Simulation summary

AlMoO4 (P-1) / hybrid DFT (HSE06) / calculated E_g 1.68 eV
CeOsGa (No. 12) / DFT (r2SCAN) / ρ 10.89 g/cm³ / energy relative to competing phases -11 meV atom⁻¹ / cohesive energy 5.47 eV atom⁻¹ / density of states at the Fermi energy 0.28 per eV per atom
HfTa3Te (P4/nmm) / r2SCAN+rVV10 / formation energy per atom -0.27 eV atom⁻¹
TiFeH (Pmma), no spin / DFT (r2SCAN) / incompressibility 199 GPa